Calculated properties

At the DFT-r2SCAN level, a S$_\text{N}$ center (next to 6 Ti) in HfTi$_{2}$N$_{3}$ [P4/nmm, No. 129] (1 out of 24) (remark: doubtful) shows a substitution energy of 2.21 eV.
According to DFT-r2SCAN, In$_{7}$AlAs$_{5}$Sb$_{3}$ [Pm, No. 6] has a lattice constant a of 7.635 Å, a lattice constant b of 4.405 Å and a lattice constant c of 14.57 Å.
At the PET-OMat-S (machine-learned potential) level, Cs$_{3}$RbMg$_{4}$P$_{4}$ [I4mm, No. 107] shows a volume of 29.6 Å³ per atom.
At the DFT-PBEsol level, a (001)-oriented film of Ba$_{2}$Sr$_{2}$Zn (slab thickness of about 13 Å, indexed in the ordered cell, Sr atoms nearest the surface replaced with Eu) shows a net magnetic moment of 3.04 μB per atom.
According to r²SCAN+SOC, a neutral Na-on-Tl antisite (next to 4 K, 2 Na and 6 Tl) in K8Na3Tl13 [R-3m] (24-atom cell, from the pure elements) (remark: doubtful: it includes the strain energy of another functional's geometry) has a formation energy of 0.67 eV.
According to DFT-PBEsol, a Nb$_\text{Ti}$ center in TiCoNi$_{2}$Al$_{4}$ [P4/mmm, No. 123] (1 out of 4) has a substitution energy of 0.44 eV.
According to MVS, the (11-20) surface of CsTlO2 [R-3m] (5.3 Å film) has an ionization potential of 4.22 eV.
At the vdW-DF3-opt1 level, the Ta$_{2}$AlC MAX phase (11$\bar{2}$0) surface [P6$_{3}$/mmc, No. 194] (thickness t = 7.7 Å) shows a calculated band gap of 0.00 eV. When bulk Ta2AlC (211 MAX phase, P63/mmc) is measured, the band gap is 0 eV (a metal, no gap).
At the DFT-PBEsol level, RuFeAl$_{2}$ [Fm$\bar{3}$m, No. 225] shows a volume of 12.5 Å³ per atom.
At the HISS level, Se substituting for S (4-fold site) in TiVS3 [P21/m] (1 in 18) (remark: doubtful: the cells may be in different spin or electronic states, so their differences needn't come from the stated change) shows a density of states within about 0.4 eV of the Fermi level of 0.368 states/eV per atom.
At the DFT-r2SCAN level, the (100) surface of WPtAu [P4/nmm] (4.2 Å film) shows a mean distance to the nearest neighbour of 2.611 Å, a distance between the film's outermost nuclei of 3.050 Å and a shortest distance between two atoms of 2.407 Å.
At the HISS level, a 2D sheet of SnZnSSe [P3m1, No. 156] (thickness 1 layer) shows a calculated band gap of 2.55 eV.
According to HISS, RuNi$_{3}$Cu$_{2}$ [P3m1, No. 156] has a net magnetic moment of 0.65 μB per atom.
According to DFT-r2SCAN, MnPd$_{5}$ [C2/m, No. 12] (remark: not the ground state) has a density of 10.88 g/cm³, a mean distance to the nearest neighbour of 2.757 Å, a lattice constant a of 4.779 Å, a lattice constant b of 8.331 Å, a lattice constant c of 4.774 Å and a β of the conventional cell of 109.5 °.
At the DFT-PBEsol level, Br substituting for Se (site 2 of 3) in Rb2Sb2SSe3 [P1] (1 in 12) shows a substitution energy of -0.36 eV.
At the DFT-HSE06 level, a Va$_\text{Sn}^{×}$ center in Ni$_{8}$Sn$_{2}$Sb [Immm, No. 71] (33 atoms per supercell, pure elements as reference) (remark: doubtful: it includes the strain energy of another functional's geometry) shows a formation energy of 3.80 eV.